Computed values

compound, symmetry, system, theory, remark, energy of formation [eV per atom], measured
Zn4SSe3, "Cm, #8", -, revPBE, doubtful: it includes the strain energy of another functional's geometry, -0.6, -
W2GeSi3, "Pm, #6", -, r2SCAN+rVV10, doubtful: it includes the strain energy of another functional's geometry, -0.2, -
NbVS4, "P-6m2, #187", -, DFT-PBE, doubtful: it includes the strain energy of another functional's geometry, -0.9, -
NbSi4C5, P3m1, -, PET-MAD-S 1.6 (machine-learned potential), -, -0.2, -
Pb4Sn3Se7, R-3m, R-3m order with 14% unlike pairs, DFT-r2SCAN, doubtful: it includes the strain energy of another functional's geometry, -0.6, -
rock-salt TiN, Fm-3m, -, PET-MAD-S 1.6 (machine-learned potential), -, -2.0, "formation enthalpy -338.1 kJ/mol (cubic, 298 K)"
Sn3ZnO4, Pmm2, -, PBE+D3(BJ), -, -1.3, -
SbPS4, P3m1, -, DFT-PBEsol, doubtful: it includes the strain energy of another functional's geometry, 0.0, -
Ga5Al3P3As5, "P3m1, #156", -, PBE+D3(BJ), doubtful: it includes the strain energy of another functional's geometry, -0.4, -
Mn3AlC, "Pm-3m, #221", -, MACE-MPA-0 (machine-learned potential), -, -0.3, -
MgSnGe2Sb4, "Cm, #8", -, PET-MAD-S 1.6 (machine-learned potential), -, 0.1, -
In2GaAlAs4, Cm, -, DFT-r2SCAN, -, -0.5, -
Ni3SeO6, "R3, #146", -, DFT-PBEsol, -, -0.7, -
TaNb4C5, "P-6m2, #187", -, PET-OMAD-S (machine-learned potential), -, -0.3, -
ZnZrO3, "R3c, #161", -, DFT (LDA), -, -2.9, -
Cd3SSeTe, "P3m1, #156", -, DFT-r2SCAN, -, -0.5, -
Cu2SiO4, I-42m, -, DFT-r2SCAN, not the ground state, -1.6, -
Fe3CoPt2, "P3m1, #156", -, DFT-PBEsol, "doubtful: the run may have ended in a false, metastable or unconverged electronic or spin state", 0.1, -
LiAuTaCl6, "R3, #146", -, MS2, doubtful: it includes the strain energy of another functional's geometry, -1.1, -
ZnSnN2, "R3m, #160", -, PET-OMat-S (machine-learned potential), -, 0.1, -
Ag3Cu3Sn2, "Pm, #6", -, DFT-r2SCAN, -, 0.1, -
AuHg3, "P63/mmc, #194", -, DFT (LDA), doubtful: it includes the strain energy of another functional's geometry, 0.0, -
NbMo2CN2, "P3m1, #156", -, DFT-r2SCAN, -, -0.6, -
Pd3Ru2NiSi3, "Pm, #6", -, DFT-PBEsol, -, -0.5, -